Computed values

crystal  case  theory  remark  lower bound on log10(r_uptake on Ru(0001) / r_uptake on SiOCH) at 350 °C  log10(uptake rate on Ru(0001) / uptake rate on SiOCH) at 350 °C, upper limit
uncovered Ru(0001) compared with a SiOCH surrogate, methylated amorphous SiO2 carrying 2.8 Si-bound CH3 and 1.4 OH per nm²  initial uptake of bis(acetylacetonato)dicarbonylruthenium after the inhibitor aniline (100 Pa; a full layer wherever it stays), precursor partial pressure 10 Pa  transition-state theory on rev-vdW-DF2//r2SCAN+rVV10 (no better than guessing on published processes)  this method missed its lab check on sticking probabilities; first steps on ideal surfaces, not a film's selectivity; one patch of a glass that a learned potential made; the limits are for a further step that takes 1 s or no time; the slab may have a lower form; this approach missed its lab check on selectivity; uptake on Ru(0001) may be too high; uptake on SiOCH is rough  7.9  10.7